{"compound": "Ni8MnO9", "space_group": "P-31m", "system": "neutral missing Ni atom", "method": "r2SCAN+U", "total magnetic moment change ΔM upon vacancy formation [μ_B]": 4}